crystal; method; remark; surface-diffusion hop rate per path, second-lowest-barrier direction, 25 °C [s⁻¹]; surface-diffusion hop rate per path, second-lowest-barrier direction, 100 °C [s⁻¹]; surface-diffusion hop rate per path, second-lowest-barrier direction, 250 °C [s⁻¹]; surface-diffusion hop rate per path, second-lowest-barrier direction, 400 °C [s⁻¹]
isolated N adatom on clean anatase TiO₂(101); transition-state theory on rev-vdW-DF2 with r²SCAN+rVV10's prefactor; "the same calculation in r2SCAN+rVV10 missed its lab check on barriers; it may desorb before it hops"; 4.4e-30; 1.7e-21; 1.1e-11; 2.9e-06
a single Sb adatom on bare cubic TaN(100), distorted; transition-state theory on RPBE with rev-vdW-DF2's prefactor; "the same calculation in r2SCAN+rVV10 missed its lab check on barriers; a soft, vacancy-free slab, unlike the real crystal"; 91000; 2.5e+06; 1.1e+08; 9.1e+08
a single N adatom on W(211); transition-state theory on r²SCAN+rVV10 with PBEsol's prefactor; "this method missed its lab check on barriers; the program warned about an electronic state; the slab's magnetism may be an artefact"; 4.8e-08; 0.00057; 26; 9700
a single In adatom on Mo(211); transition-state theory on PBEsol with r²SCAN+rVV10's prefactor; the same calculation in r2SCAN+rVV10 missed its lab check on barriers; 1.6e-10; 5.3e-06; 0.75; 540
lone F ad-atom directly on InAs(110), with no layer in between; transition-state theory on PBEsol; "the same calculation in r2SCAN+rVV10 missed its lab check on barriers; the search for paths was incomplete; the prefactor is assumed, and may be tenfold off"; 250; 38000; 1.3e+07; 3.5e+08
lone In ad-atom directly on NiAl(110), with no layer in between; transition-state theory on rev-vdW-DF2 with r²SCAN+rVV10's prefactor; the same calculation in r2SCAN+rVV10 missed its lab check on barriers; 5.8e+06; 6.7e+07; 1.1e+09; 5.1e+09
Au/wurtzite ZnO(101̄0) (single adatom, bare surface); transition-state theory on HSE06//r²SCAN+rVV10 with r²SCAN+rVV10's prefactor; the same calculation in r2SCAN+rVV10 missed its lab check on barriers; 52000; 2e+06; 1.3e+08; 1.3e+09
single Na adatom on Si(100)-(2×1), with one OH and one H on each dimer, and every OH on the same side of the row; transition-state theory on rev-vdW-DF2 with r²SCAN+rVV10's prefactor; "the same calculation in r2SCAN+rVV10 missed its lab check on barriers; a lower route may have been missed"; 0.0047; 4.4; 10000; 780000
single Sb atom adsorbed on Ru(101̄0); transition-state theory on PBEsol; the same calculation in r2SCAN+rVV10 missed its lab check on barriers; 6.1e-09; 8.1e-05; 4.1; 1600
single Ir atom adsorbed on Al(110); transition-state theory on r²SCAN+rVV10; "this method missed its lab check on barriers; the adatom is metastable, as it's lower once it enters or rearranges the surface; the prefactor is assumed, and may be tenfold off"; 7.5e-25; 2.5e-17; 1e-08; 0.00062
a single In adatom on bare Ge(100), with buckled dimers (p(2×2)); transition-state theory on PBEsol with r²SCAN+rVV10's prefactor; "the same calculation in r2SCAN+rVV10 missed its lab check on barriers; the search for paths was incomplete"; 2.1e+08; 1.4e+09; 1.2e+10; 3.8e+10
one Ni adatom on the Cu(110) surface biaxially compressed by 1.5%; transition-state theory on PBEsol with r²SCAN+rVV10's prefactor; not checked against measurements; 1.2e-18; 1.7e-12; 1.7e-05; 0.14
single W atom adsorbed on Ir(110); transition-state theory on r²SCAN+rVV10 with PBEsol's prefactor; "this method missed its lab check on barriers; the program warned about an electronic state; the slab's magnetism may be an artefact"; 5.9e-23; 4.8e-16; 3.6e-08; 0.00085
single P atom adsorbed on Rh(110); transition-state theory on RPBE with PBEsol's prefactor; the same calculation in r2SCAN+rVV10 missed its lab check on barriers; 2.9e-05; 0.074; 560; 78000
single P adatom on clean NiSi(010) (Pnma setting with b as the shortest axis); transition-state theory on r²SCAN+rVV10; "this method missed its lab check on barriers; probably depends on the cell's size; the thin slab distorts; the surface is metastable, as it has a lower form"; 3.1e-11; 1.5e-06; 0.36; 330